First-principles data

Compound & Case & Theory & Molybdenum-fluorine distance in the transition-state geometry, for the bond that forms [Å] & Length of the shortest of 3 scissile Mo-F bonds in the transition-state geometry [Å] & Mo–F separation at the saddle point (longest of 3 bonds broken in the reaction) [Å] & Lower bound for the TS imaginary mode (magnitude) [cm⁻¹] \\
\hline
Mo(110) with 3.6 F per nm² on its terrace & etch step *MoOF + *F → MoOF2(g) (the Mo is an adatom, and takes F from the terrace), 1.12 nm² cell & r2SCAN+rVV10 & 2.63 & 1.99 & 3.54 & 102 \\